DFT results

rev-vdW-DF2 run on Rh3InBi2 (P-6c2) finished: calculated density = 11.17 g cm⁻³, energy above the convex hull of competing phases = 86 meV/atom, density of states at the Fermi level = 0.56 per eV per atom
r²SCAN+rVV10, quasi-harmonic to first order run on cubic potassium bismuthide finished: mean linear thermal expansion coefficient at 300 K from r2SCAN = 46.9 10⁻⁶/K, mode-averaged Grüneisen parameter at 300 K calculated with the r²SCAN functional = 1.87, (∂P/∂T)_V at 300 K (r2SCAN) = 1.96 MPa/K
r2SCAN run on RuIr2O6 (P42/mnm) finished: volume per atom = 11 Å³/atom
Kwant, on bands from HSE06 with spin-orbit coupling run on ZnGa4As4S (Imm2), donors: 5, acceptors: 5, bias: 0.3 finished: tunnel current density J_tun at a reverse voltage of 0.3 V = 4.6 log₁₀ of A/cm², area-specific tunnel resistance at V = 0 = -4.6 log₁₀ of Ω cm², J_peak (forward tunnelling) = 3.1 log₁₀ of A/cm²
r²SCAN+U+rVV10 run on RbKFe2Si2O8 (P21) finished: max. atomic moment = 3.83 μ_B, saturation magnetization = 0.00 T, energy change from FM to the most stable non-FM ordering = -9 meV per magnetic atom
r²SCAN+U run on Na14Cu7Ti5Sn2O28 (P2/m) (remark: the magnetic order is undecided) finished: magnetic moment = 0.1 μB per atom
HSE06 run on MgAl2SnAs4 (I-4) finished: computed E_gap = 1.5 eV
r²SCAN+rVV10 run on PbSbTe (P3m1) finished: heat of formation = -0.3 eV/atom
r2SCAN run on alpha-alumina finished: low-frequency dielectric constant = 10 [experiment: static permittivity 10 (α, ceramic)]
r2SCAN run on GdAlWO6 (Pna21) finished: calculated density = 7.64 g cm⁻³, energy above the convex hull of competing phases = -14 meV/atom, E_coh = 6.71 eV/atom
vdW-DF-cx run on LuSe2 (Pnma) finished: calculated density = 6.85 g cm⁻³, energy above the convex hull of competing phases = 193 meV/atom
G0W0 from r²SCAN, with spin-orbit coupling where it matters, at 300 K run on Al2GeO5 (Pnnm) finished: m*_DOS (holes, G0W0) = 3.71 mₑ